compound; space group; theory; result
trigonal ordered Cd0.25Hg0.5Zn0.25Te; No. 156; PET-OMat-S+D3(BJ) (machine-learned potential); "Voigt–Reuss–Hill shear modulus 13.22 GPa; E_VRH 35.78 GPa; elastic stiffness constant C11 57.41 GPa; elastic stiffness constant C12 34.12 GPa; elastic stiffness constant C13 27.35 GPa; elastic stiffness constant C33 74.24 GPa"
monoclinic K1 Rb1 S5; No. 8; PET-OMat-S (machine-learned potential); "Voigt–Reuss–Hill shear modulus 3.00 GPa; E_VRH 7.87 GPa; VRH Poisson's ratio 0.309; longitudinal sound velocity vl (polycrystalline) 2.340 km/s; speed of sound (shear waves, polycrystal) 1.229 km/s; ΘD (elastic) 126.3 K"
Rb2CdFCl3; Immm; SevenNet-l3i5 (machine-learned potential); "Voigt–Reuss–Hill shear modulus 9.10 GPa; E_VRH 23.84 GPa; VRH Poisson's ratio 0.309; longitudinal sound velocity vl (polycrystalline) 3.148 km/s; speed of sound (shear waves, polycrystal) 1.654 km/s; ΘD (elastic) 179.0 K"
SrTiSb; I4/mmm; MACE-MPA-0 (machine-learned potential); "Voigt–Reuss–Hill shear modulus 26.37 GPa; E_VRH 64.63 GPa; elastic stiffness constant C11 75.97 GPa; elastic stiffness constant C12 34.80 GPa; elastic stiffness constant C13 24.25 GPa; elastic stiffness constant C33 48.12 GPa"
trigonal Ge1 Si3 Sn2; No. 156; GFN1-xTB (tight binding); "Voigt–Reuss–Hill shear modulus 24.31 GPa; E_VRH 65.03 GPa; elastic stiffness constant C11 101.2 GPa; elastic stiffness constant C12 48.39 GPa; elastic stiffness constant C13 46.68 GPa; elastic stiffness constant C33 114.8 GPa"
orthorhombic C4 Hf1 Nb1 V2; No. 25; PET-OMAD-S (machine-learned potential); "Voigt–Reuss–Hill shear modulus 158.2 GPa; E_VRH 396.2 GPa; VRH Poisson's ratio 0.253; longitudinal sound velocity vl (polycrystalline) 7.466 km/s; speed of sound (shear waves, polycrystal) 4.296 km/s; ΘD (elastic) 654.8 K"
cubic Cu4 Pd1 Zr1; No. 216; PET-OMat-S (machine-learned potential); "Voigt–Reuss–Hill shear modulus 52.68 GPa; E_VRH 140.3 GPa; elastic stiffness constant C11 210.2 GPa; elastic stiffness constant C12 103.2 GPa; elastic stiffness constant C44 52.13 GPa; VRH Poisson's ratio 0.332"
monoclinic Cd1 Cu2 S2 Se2 Sn1; No. 5; PET-OMat-S (machine-learned potential); "Voigt–Reuss–Hill shear modulus 21.52 GPa; E_VRH 57.39 GPa; highest zone-center phonon frequency of the computed cell 301.7 1/cm; VRH Poisson's ratio 0.333; longitudinal sound velocity vl (polycrystalline) 4.094 km/s; speed of sound (shear waves, polycrystal) 2.047 km/s"